Computed values

Within r²SCAN+rVV10, SrSnAs [P4/nmm] is found to have an interband ε2 (0.5 eV) of 2.6, an interband ε2 (0.75 eV) of 2.1, an interband ε2 (1 eV) of 2.6, an interband ε2 (1.25 eV) of 7.8, an interband ε2 (1.5 eV) of 8.9 and an interband ε2 (2 eV) of 10.